When monoclinic SnGeC$_2$ (Cm) is calculated with GGA-PBEsol, the static relative permittivity is 12.4.

When AlSb (aluminium antimonide) is calculated with GGA-PBE (remark: doubtful), the static relative permittivity is 13.5. In the lab, it shows a static permittivity of 11.21 (cubic).